According to r2SCAN+rVV10, the (100) NaPaO3 surface (space group Pnma, No. 62) has a surface energy per unit area of 1.28 J/m².

At the DFT-r2SCAN level, the (112) Pt2Ge surface (space group Pnma, No. 62) shows a surface energy per unit area of 1.23 J/m².

At the DFT-r2SCAN level, the (011) surface of Lu3Ir (space group Pnma) shows a surface energy per unit area of 1.30 J/m².

At the r2SCAN+rVV10 level, the (0001) BaTlGeH surface (space group P3m1, No. 156) shows a surface energy per unit area of 0.64 J/m².

At the DFT (LDA) level, the (111) RbSrPd4 surface (space group F-43m, No. 216) shows a surface energy per unit area of 0.96 J/m².

At the DFT-PBE level, the (0001) CsY2Te3 surface (space group P-6m2, No. 187) (same facet, different termination) shows a surface energy per unit area of 0.41 J/m².

According to r2SCAN+rVV10, the (100) PdSn3 surface (space group Cmce, No. 64) has a surface energy per unit area of 0.57 J/m².

At the r2SCAN+rVV10 level, the (120) BaBeS2 surface (space group P21/c, No. 14) shows a surface energy per unit area of 0.60 J/m².